First-principles data

| Crystal | Space group | System | Functional | Remark | Result |
|---|---|---|---|---|---|
| gas-phase dissociation Ni(allyl)2⁺ → Ni(allyl)⁺ + allyl | - | - | ωB97M-V//ωB97X-D3(BJ) | not checked against measurements; the double hybrid and the other functionals disagree | energy of dissociation at 0 K 2.68 eV |
| solid Ga(BH4)(Me)2 | - | molecular solid, SG P212121, 4 f.u./primitive cell | r²SCAN+rVV10//rev-vdW-DF2 | the same calculation in rev-vdW-DF2 missed its lab check on differences between like compounds | static sublimation energy without vibrational contributions 65.5 kJ mol⁻¹; sublimation enthalpy ΔH_sub at 298 K 59.2 kJ mol⁻¹ |
| bare RuAl (110) substrate | - | Cl atom (in Cl2Sn; bonded to Sn) of reacted SnCl4 (split into Cl2Sn (on Ru) and 2 × Cl (on Al and Ru)), surface concentration Γ = 1.00 nm⁻² | r²SCAN on r²SCAN+rVV10 geometries | other products may be lower; a charge-transfer final state, so the main line may lie higher | Bader charge on core-ionised Cl, counting the hole's positive charge 0.03 e; number of electrons gained by the adsorbate on core-hole formation from Bader analysis, which overestimates the charge transfer 0.76 |
| the reaction SiF* → F* + Si* on Si-terminated C54-TiSi2(111) precovered with 8.8 Si per nm² | - | 1.36 nm² cell | RPBE//rev-vdW-DF2 | not checked against measurements | reaction energy relative to isolated adsorbed species, without coadsorbate interactions 0.07 eV |
| SiF(ads) on NiSi(111) with Ni/Si termination | - | - | rev-vdW-DF2 | this method missed its lab check | formation energy E_f with respect to gaseous HF, SiH4 and H2 -2.05 eV |
| polarite (PdBi) | - | r²SCAN geometry, b < a < c setting | PBEsol + Boltzmann transport with a constant mean free path | the same calculation in r2SCAN missed its lab check | ordinary Hall coefficient for B ∥ a and ω_cτ ≪ 1 at 295 K (R_H < 0 for electrons) -0.062 ×10⁻¹⁰ m³/C; ordinary R_H at 295 K (H ∥ b, low-field limit, negative if electron-like) 1.51 ×10⁻¹⁰ m³/C; ordinary part of the weak-field Hall coefficient at 295 K for H//c (R_H < 0 if electron-like) 1.29 ×10⁻¹⁰ m³/C; ordinary R_H at 295 K (low-field limit, directional average, negative if electron-like) 0.915 ×10⁻¹⁰ m³/C |
| TS1 for In-N cleavage of In(OH)2(H2O)-NHIn(OH)2(H2O) (InN cluster model) by aqueous F⁻ | - | 3 further explicit waters, etchant at 1 mol/L, a path on which the metal first binds the new group; at this point: In-F forms | B3LYP-D4/C-PCM | - | distance between the central In and the leaving N 2.150 angstrom; magnitude of the imaginary wavenumber 82 cm⁻¹; interatomic distance r(In-F) for the developing bond 3.011 angstrom; angle between the forming bond and the leaving-group bond 79 deg |
| Rh(CH3C(O)CHC(CH2)O)(C2H4)2 adsorbed on Rh(111) precovered with 15.9 Si per nm² | - | surface cell area 1.57 nm² | rev-vdW-DF2 | - | closest Rh(ads)–Si(surf) contact 2.36 angstrom; closest C(ads)–Si(surf) contact 1.94 angstrom; closest O(ads)–Si(surf) contact 1.70 angstrom; longest intra-adsorbate Rh-C bond length 2.29 angstrom; maximum C–C bond distance in the adsorbate 1.51 angstrom; Rh-O bond length of the adsorbed species 2.23 angstrom |
| wurtzite GaN | P63mc | F on N's site next to a vacancy of Ga, charge -1, atom: F with 3 Ga at 2.06 to 2.09 Å, part of the defect | HSE06 ΔSCF on r²SCAN geometries | such values missed their lab check, which had only other elements | F 1s binding energy minus that of fluorine substituting for nitrogen in charge state +2 -1.21 eV |
| YPdGa | Pnma | r2SCAN structure, axes b < a < c | PBEsol + Boltzmann transport with a constant mean free path | the same calculation in r2SCAN missed its lab check | ordinary Hall coefficient for B ∥ a and ω_cτ ≪ 1 at 295 K (R_H < 0 for electrons) -1.52 ×10⁻¹⁰ m³/C; ordinary R_H at 295 K (H ∥ b, low-field limit, negative if electron-like) -1.58 ×10⁻¹⁰ m³/C; ordinary part of the weak-field Hall coefficient at 295 K for H//c (R_H < 0 if electron-like) -0.123 ×10⁻¹⁰ m³/C; ordinary R_H at 295 K (low-field limit, directional average, negative if electron-like) -1.07 ×10⁻¹⁰ m³/C |
| a-InGaZnO (In:Ga:Zn = 5:1:3) | - | O atom (of a hydroxyl; neighbours Zn at 2.03 Å (which has 4 O), In at 2.36 Å (6 O), In at 2.39 Å (6 O); H at 0.969 Å; 0.97 Å from the defect) at interstitial H (charge +1; as a hydroxyl; nearest metals Zn at 2.4 Å, In at 2.7 Å, Ga at 2.8 Å, In at 2.8 Å and Zn at 3.0 Å), spectrum broadened by 1 eV, photon energies calibrated using the experimental ZnO peak | LAK with a full core hole on r²SCAN geometries | such values missed their lab check; a learned potential made the glass | O K-edge XANES onset energy at σ = 0.25 Mb 533.29 eV; E_centroid (O K-edge XAS, 528–548 eV) 538.80 eV; O K-edge NEXAFS peak position (1st of 2) 535.3 eV; energy position of oxygen K-edge XANES peak 2 of 2 540.0 eV |
| a-InGaZnO (In:Ga:Zn = 3:1:1) | - | Ga atom (bonded to 5 O; 3.38 Å from the defect) at interstitial H (charge -1; as a hydroxyl; nearest metals Ga at 2.5 Å, In at 2.7 Å, In at 3.0 Å, In at 3.0 Å and In at 3.3 Å) | LAK on r²SCAN geometries | such values missed their lab check; a learned potential made the glass; it may ionize in a larger cell; metals trap two of the electrons, and in HSE06 such forms are almost never as stable as charge +1; includes a lasting rearrangement of the glass | quadrupole interaction constant C_Q of the ⁷¹Ga nucleus -11.5 MHz |
| the gas-phase dissociative electron attachment e⁻ + SiH3(OtBu) → SiH3 + OtBu⁻ | - | - | ωB97M-V//ωB97X-D3(BJ) | not checked against measurements | thermodynamic energy threshold E_thr at 0 K 2.98 eV |
| CH3CH* → CH3C* + H* on Ir(111) | - | - | harmonic transition-state theory on optB88-vdW//rev-vdW-DF2 | the same calculation in rev-vdW-DF2 missed its lab check on barriers; the saddle is mainly another motion than the bond's breaking | 200 °C forward rate constant, log10(k/s⁻¹) 12.3; 300 °C forward rate constant, log10(k/s⁻¹) 12.3; 400 °C forward rate constant, log10(k/s⁻¹) 12.3; log10 of the site-normalized backward rate constant in s⁻¹ at unit coverages, 300 °C 3.4 |
| bare, distorted (100) surface of cubic TaN | - | C atom (bonded to 3 H and C) of intact adsorbed EtOH, surface concentration Γ = 0.65 nm⁻² | r²SCAN ΔSCF on r²SCAN+rVV10 geometries | not checked against measurements; the thin slab distorts; the surface is metastable, as it has a lower form; the slab is probably too thin, so it may be 0.4 eV off; the hole is probably overscreened in this small cell | core-level C 1s binding-energy shift (relative to C bonded to 3 H and C in gaseous EtOH, after adding the adsorbate-free surface's work function) -0.97 eV; final-state (screening) part of the C 1s shift (relative to C bonded to 3 H and C in gaseous EtOH, after adding the adsorbate-free surface's work function) -1.99 eV |
| amorphous In-Ga-Zn oxide (In:Ga:Zn = 1:3:6) | - | In atom (with a share of the trapped electrons; neighbours O at 2.16, 2.18, 2.24 and 2.43 Å; nearest metal Zn at 2.60 Å; 5.08 Å from the defect) at interstitial H (charge -1; as a hydroxyl; nearest metals Zn at 2.4 Å, Ga at 2.4 Å, Zn at 2.6 Å, Ga at 2.9 Å and Zn at 3.2 Å) | r²SCAN ΔSCF | not checked against measurements; a learned potential made the glass; it may ionize in a larger cell; metals trap two of the electrons, and in HSE06 such forms are almost never as stable as charge +1; without the cell's charged background, about 0.2 eV higher per unit of positive charge | E_B(In 3d) − ⟨E_B(In 3d, defect-free film)⟩ -0.67 eV |
| Ti-substituted Pca2₁ ZrO2, 12.5% of cation sites | - | (111) thin film under +2% epitaxial strain, equal biaxial, one Zr28Ti4O64 SQS supercell, single-domain, Cartesian 1 along the longest lattice vector of the polar cell, 3 along +P with fluorite as the zero of polarization | r2SCAN | not checked against measurements; the polar phase is strongly distorted | stiffness tensor element c11 178 GPa; stiffness tensor element c22 349 GPa; stiffness tensor element c33 343 GPa; stiffness tensor element c23 110 GPa; stiffness tensor element c13 33 GPa; stiffness tensor element c12 67 GPa |
| α-quartz SiO2 | P3_221 | C_Si-C_Si, charge +1, spin 1/2, about C1 symmetry, nucleus: C with 3 O at 1.27 to 1.28 Å, part of the defect, 3.99 Å from the atom with the most spin | HSE06 | - | ¹³C hyperfine tensor eigenvalue with the smallest absolute value -0.29 MHz; middle principal component of the carbon-13 HFC tensor (ordered by magnitude) -0.30 MHz; largest-magnitude principal value of the ¹³C hyperfine tensor 0.58 MHz; core-polarization contribution to the ¹³C isotropic hyperfine coupling constant 0.00 MHz |
| gas-phase ligand exchange Pt(CH3)2(cod) + BH3 → PtH(CH3)(cod) + BH2CH3 | - | cod: 1,5-cyclooctadiene | PW6B95-D3(BJ)//ωB97X-D3(BJ) | not checked against measurements | Δ_rH(298 K) -52.7 kJ mol⁻¹ |
| InGaZnO4 (R3m) with Ge on 25% of the Zn sites (3.1×10²¹ cm⁻³) | - | crystal with Ga and Zn in separate layers, periodic array of neutral dopants, at the undoped r2SCAN lattice, no spin-orbit coupling | r2SCAN | not checked against measurements; the Fermi level is uncertain | Fermi energy measured from the bottom of the conduction band 2.637 eV |
| HBr adsorption on Si(100)-2×1 with a single H on each atom of every dimer | - | non-dissociative adsorption, θ = 0.85 nm⁻² | r²SCAN+rVV10 | - | adsorbate charge state from Bader charge analysis (net charge, electron gain negative) -0.02 e; E_vac(after adsorption) − E_vac(before adsorption) 0.15 eV |
| a Ge dangling bond (backed by three Ge) near the interface of SiO2 on Ge(001) | - | 0.7 Å into the Ge from interface 1, total charge +1, reaction: Ge-H + H on an anion → bare Ge + H2 | r²SCAN + transition-state theory with a kT/h prefactor | one path at one site in one model; the reactants have a lower arrangement; not checked against measurements | log10 of the zero-point-energy-corrected forward reaction frequency in Hz (s⁻¹) at 125 °C 8.3; log10 of the zero-point-energy-corrected forward reaction frequency in Hz (s⁻¹) at 400 °C 10.4 |
| combined attack of HF and H3O⁺ on Si(OH)F2-OH with Si–O bond breaking in aqueous medium | - | 3 additional explicit water molecules, 1 M preassociated etchant, associative pathway | LC-ωPBE-D3(BJ)/SMD//B3LYP-D4 | this method missed its lab check | reactant-complex free energy at 25 °C, referenced to the free reactants 31.2 kJ mol⁻¹; first transition-state free energy referenced to the reactants at infinite separation (silicon–fluorine bond formation, 25 °C) 52.2 kJ mol⁻¹; free-energy difference at 25 °C (first intermediate, an adduct, minus separated reactants) 21.4 kJ mol⁻¹; ΔG(separated reactants → TS2) at 25 °C (H transfer) 22.5 kJ mol⁻¹; free energy of intermediate 2 (an adduct) with respect to the isolated reactants at 25 °C 12.6 kJ mol⁻¹; Gibbs energy ΔG of the Si–O bond-breaking transition state TS3 at 25 °C referenced to infinitely separated reactants 35.0 kJ mol⁻¹ |
| aqueous-phase reaction of HF2⁻ with Si(SiH3)2F-SiH3 (Si cluster model) that breaks the Si-Si bond | - | associative attack at 1 molar etchant, with 3 more water molecules included explicitly | ωB97M-V/SMD//B3LYP-D4 | this method missed its lab check; the change with temperature is unreliable; B3LYP-D4 and ωB97M-V disagree, so the saddle may be misplaced | maximum Gibbs energy rise from the reactants or any minimum to a later transition state at 80 °C 83.4 kJ mol⁻¹; log₁₀(k_TST/s⁻¹) per bond (80 °C, [etchant] = 1 M) 0.5 |